Simulation summary

crystal	case	functional	remark	relative energy with respect to the wurtzite film [meV per formula unit]
Ca/Zr co-substituted AlN in the layered hexagonal phase, kept flat, with cation-site fractions of 8.33% and 8.33%, respectively	Al40Ca4Zr4N48 SQS supercell, one configuration, coherent with wurtzite (0001) at +3% biaxial strain	HSE06 on r2SCAN+rVV10 geometries	not checked against measurements	179.2
layered hexagonal (held flat) AlN with Ca on 8.33% of the cation sites and Ti on 8.33% of the cation sites	clamped to the wurtzite phase's (0001) plane at 0% biaxial strain, one quasi-random Al40Ca4Ti4N48 cell	r²SCAN	not checked against measurements	373.1
Mg/Hf co-substituted AlN in the layered hexagonal phase, kept flat, with cation-site fractions of 8.33% and 8.33%, respectively	Al40Mg4Hf4N48 SQS supercell, one configuration, coherent with wurtzite (0001) at -3% biaxial strain	GGA-PBEsol	not checked against measurements	525.1
Ca/Zr co-substituted AlN in the layered hexagonal phase, kept flat, with cation-site fractions of 16.7% and 16.7%, respectively	Al32Ca8Zr8N48 SQS supercell, one configuration, coherent with wurtzite (0001) at +1% biaxial strain	r2SCAN+rVV10	not checked against measurements	250.1
GaN, layered hexagonal, buckling suppressed by constraint, In dopant on 16.7% of cation sites	Ga40In8N48 SQS supercell, one configuration, coherent with wurtzite (0001) at +2% biaxial strain	HSE06 on r2SCAN+rVV10 geometries	not checked against measurements	463.5
layered hexagonal (held flat) AlN with O on 6.25% of anion sites and compensating vacancies on 2.08% of cation sites	clamped to the wurtzite phase's (0001) plane at -3% biaxial strain, Al47N45O3 cell	GGA-PBEsol	not checked against measurements	610.9